DFT results

Formula, Space group, Case, Theory, Theoretical min. direct gap [eV], observed
Si5GeSn4, I-4m2, -, PBEsol0+SOC, 1.276, -
NaCl-type CdS, -, biaxially strained by -1% in the (001) plane, SCAN0, 3.784, unstrained CdS (P63mc): band gap 2.4 eV (295 K)
KMgCuS2, P2/c, under an applied pressure of 4.5 GPa, DFT-HSE06, 3.184, -
zinc-blende GaN, F-43m, under an applied pressure of 6 GPa, DFT-PBEsol, 1.918, "GaN (zincblende, F-43m) at ambient pressure: band gap 3.23 eV (298 K)"
LaInO3, Imma, -, r2SCANh, 4.239, -
In3Al2As4Sb, Imm2, -, MS0, 0.533, -
KAgC2, P4/mmm, -, HISS, 4.011, -
NbRhGe, F-43m, +0.5% uniaxial strain along [110], revM11, 6.338, -
AlGeS, R-3m, -, r2SCAN0, 2.040, -
LiBaSF, P4/nmm, -, r2SCAN+D4, 4.095, -
CsCdAs, P4/nmm, -, r2SCANh, 1.022, -
InGa2P2As, I-4m2, under an applied pressure of 1.5 GPa, DFT-PBEsol, 0.814, -
tungstenite (WS2), P6_3/mmc, "+1.5% (0001) biaxial strain, out-of-plane dimension fixed", DFT (LDA), 1.681, "unstrained WS2 (P63/mmc): smallest direct gap 2.0 eV (300 K, A exciton transition energy, exciton binding not added)"
Rb2NbSeCl5, I4mm, at 6 GPa, HSEsol, 2.149, -
Mg2SiTe4, I-42m, -, r2SCAN+D4, 2.264, -
SrAl2C2, P-3m1, "+2.4% (0001) biaxial strain, out-of-plane dimension fixed", DFT-HSE06, 2.224, -